First-principles data

C2H6BiN9OS (space group P-1)
functional: r2SCAN+rVV10
average Bader volume of Bi: 17.9 Å³
average Bader volume of C: 10.4 Å³
average Bader volume of O: 14.7 Å³
average Bader volume of N: 13.6 Å³
average Bader volume of H: 5.7 Å³
average Bader volume of S: 15.8 Å³

RhIrGa4 (space group I41/amd)
functional: r2SCAN meta-GGA
maximum ρλ over the transport axes: 9.02 ×10⁻¹⁶ Ω m²

MnAuF6 (space group C2/c)
functional: r2SCAN+U
NN Mn–F separation: 1.76 Å
NN Au–F separation: 2.08 Å

CuFe3(PO4)4 (space group Pm)
functional: r2SCAN+U
E_above_hull: 47 meV/atom
D_calc: 3.75 g cm⁻³